First-principles data

thallium lead zirconium sulfide Tl₂PbZrS₄ (C2/c) by r2SCAN+rVV10 shifted to the HSE06 gap → refractive index at long wavelengths 3.01, electronic permittivity 9.07, refractive index at 589 nm 3.44, birefringence at long wavelengths 0.068, birefringence at 589 nm 0.100, onset of direct absorption at 1 per μm 2.40 eV
rubidium potassium iridium hydride Rb₂KIrH₆ (Fm3̄m) by r2SCAN shifted to the HSE06 gap + spin-orbit coupling → refractive index at long wavelengths 1.80, electronic permittivity 3.24, refractive index at 589 nm 1.84, Abbe number 30, onset of direct absorption at 1 per μm 5.12 eV, theoretical onset above band gap 1.10 eV
ordered Cs₀.₅Rb₁.₅AgSb (Pm) by r2SCAN+rVV10 shifted to the HSE06 gap → refractive index at long wavelengths 2.59, electronic permittivity 6.68, refractive index at 589 nm 3.29, birefringence at long wavelengths 0.398, birefringence at 589 nm 0.748, onset of direct absorption at 1 per μm 2.08 eV
RbPbFeBr5 (C2/c) by r2SCAN+U+rVV10 shifted to the HSE06 gap → refractive index at long wavelengths 1.89, electronic permittivity 3.56, refractive index at 589 nm 1.95, birefringence at long wavelengths 0.038, birefringence at 589 nm 0.042, Abbe number 18
barium scandium neptunium oxide BaScNpO₆ (P3̄1c) by r2SCAN shifted to the HSE06 gap + spin-orbit coupling → refractive index at long wavelengths 1.99, electronic permittivity 3.96, refractive index at 589 nm 2.06, birefringence at long wavelengths 0.125, birefringence at 589 nm 0.145, Abbe number 16
barium silver bismuth selenide BaAgBiSe₃ (P2₁/m) by r2SCAN shifted to the HSE06 gap + spin-orbit coupling → refractive index at long wavelengths 3.10, electronic permittivity 9.58, refractive index at 589 nm 3.85, birefringence at long wavelengths 0.175, birefringence at 589 nm 0.416, onset of direct absorption at 1 per μm 1.42 eV
sodium lead hafnium oxide Na₂PbHf₃O₈ (R3m) by r2SCAN shifted to the HSE06 gap → refractive index at long wavelengths 1.94, electronic permittivity 3.75, refractive index at 589 nm 1.98, birefringence at long wavelengths 0.108, birefringence at 589 nm 0.115, Abbe number 31
C₄H₁₄Cl₄N₂Sn (P2₁/c) by r2SCAN+rVV10 shifted to the HSE06 gap → refractive index at long wavelengths 1.68, electronic permittivity 2.83, refractive index at 589 nm 1.70, birefringence at long wavelengths 0.019, birefringence at 589 nm 0.020, Abbe number 44
bismuth tin sulfide Bi₄SnS₇ (P2₁/m) by r2SCAN+rVV10 shifted to the HSE06 gap → refractive index at long wavelengths 3.45, electronic permittivity 11.9, refractive index at 589 nm 4.24, birefringence at long wavelengths 0.357, birefringence at 589 nm 0.594, onset of direct absorption at 1 per μm 1.70 eV
calcium magnesium iodide Ca₂MgI₆ (P3̄1m) by r2SCAN+rVV10 shifted to the HSE06 gap → refractive index at long wavelengths 1.98, electronic permittivity 3.91, refractive index at 589 nm 2.04, birefringence at long wavelengths 0.028, birefringence at 589 nm 0.033, Abbe number 23
nickel scandium fluoride NiScF₆ (R3̄) by r2SCAN+U shifted to the HSE06 gap → refractive index at long wavelengths 1.59, electronic permittivity 2.52, refractive index at 589 nm 1.62, birefringence at long wavelengths 0.006, birefringence at 589 nm 0.008, Abbe number 20
cesium palladium oxide Cs₃PdO₂ (Pnnm) by r2SCAN+rVV10 shifted to the HSE06 gap → refractive index at long wavelengths 2.04, electronic permittivity 4.15, refractive index at 589 nm 1.93, birefringence at long wavelengths 0.066, birefringence at 589 nm 0.391, onset of direct absorption at 1 per μm 1.80 eV